Calculated properties

r2SCAN gives Nb13Pt3 (Fm-3) (wavelength: 633, thickness: 10) a CIELAB chroma of 2, a total solar absorptance of a smooth, flat surface of 31 %, a visible light transmission (VLT) at 10 nm film thickness of 12 %, a bandwidth of hyperbolic dispersion of 0.00 eV and a difference in %R between polarizations (λ = 633 nm) of 0 points.
PBEsol, at 300 K with vibrations predicts that rhombohedral Al2BC (R-3m) has a V(300 K) from PBEsol including phonons of 11.17 Å³/atom.
HSE06 gives tetragonal Mg2Sn(CN2)N2 (I-4m2) a calculated VBM–CBM gap of 3.02 eV.
r2SCAN+rVV10 gives monoclinic ordered BaMgSe0.5S1.5 (Cm) an enthalpy of formation of -2.03 eV per atom.
r2SCAN+rVV10, averaged at 300 K gives orthorhombic SrCaGe (Pnma) an average effective mass of holes of 0.70 mₑ.
r2SCAN+U gives orthorhombic ZnMn2O3 (Imm2) a magnetization M of 0.00 μ_B/atom.
r2SCAN predicts that hexagonal Sc3Ti2Si3 (P6_3/mcm) has an average volume per atom of 17.7 Å³/atom.
r2SCAN predicts that LiSc2O3 (Immm) has a magnetization M of 0.00 μ_B/atom.
PBEsol predicts that cubic BaCl2 (Fm-3m) has a magnetization M of 0.00 μ_B/atom.
optB86b-vdW predicts that orthorhombic LuSBr (Pmmn) has an average volume per atom of 27.6 Å³/atom.
HSE06 gives Na3AuO (Pm-3m) a calculated minimum vertical gap between the valence and conduction bands of 1.81 eV.
HSE06, of the electrons alone, at long wavelengths gives Lu2TeO6 (P42/mnm) a Δn of 0.082 and an index of refraction (n) of 1.895.
PBEsol predicts that hexagonal barium cyanamide (P6_3/mmc) has an average volume per atom of 19.4 Å³/atom.
r2SCAN+rVV10 gives monoclinic ordered KI1.5Br0.5 (C2/m) a magnetization M of 0.00 μ_B/atom.
r2SCAN predicts that Li3TaS4 (I-42m) has a calculated density of 3.15 g/cm^3 and an atomization energy per atom of 4.43 eV per atom.
r2SCAN+rVV10, from the Fermi surface predicts that tetragonal Sr7Tl6I2 (I4/mmm) has a mean plasma energy ħω_p of 4.05 eV.